| Compound | Symmetry | Functional | Net magnetic moment [μB/atom] |
|---|---|---|---|
| GeMoO5 | No. 129 | r²SCAN+rVV10 | 0.0 |